DFT results

Q: What does DFT (PBE) give for monoclinic ordered ZnS₀.₂₅Se₀.₃₇₅Te₀.₃₇₅ (No. 6) (-3% biaxial strain in the (001) plane)?
A: The maximum distance from S to its first-shell neighbors is 2.407 Å and the perpendicular strain ε_⊥ along the (001) normal is 1.742 %.

Task: estimate the DFT (r2SCAN) result for a nanosheet of CrGaS₂Cl₂.
Answer: largest single-site spin moment (m_max) 2.975 μ_B

Q: What does DFT (PBEsol) give for orthorhombic Ni₂AgCuAl₂ (No. 38)?
A: The maximum distance from Al to its first-shell neighbors is 3.152 Å.

Q: What does DFT (PBEsol) give for rhombohedral Ba₂PCl (No. 166) (+0.8% uniaxial strain along [11-20])?
A: The ΔE vs. the undeformed cell is 0.271 meV atom⁻¹ and the uniaxial stress σ (positive in tension) is 0.358 GPa.